{"formula": "SiOCH model surface of methylated a-SiO2 (2.8 Si-CH3/nm², 1.4 OH/nm²)", "case": "reaction O-H* + HfCp(NMe2)3 → O-Hf(C5H5)(NMe2)2* + HNMe2 (HfCp(NMe2)3 = (cyclopentadienyl)tris(dimethylamido)hafnium), 1.45 nm² cell", "xc": "HSE06-D3(BJ)//r²SCAN+rVV10", "remark": "r2SCAN+rVV10 missed its lab check on barriers; one patch of a glass that a learned potential made; the slab may have a lower form", "surface reaction barrier starting from the adsorbed state [eV]": 0.17, "apparent barrier (transition state vs. separated reactants) [eV]": -0.92}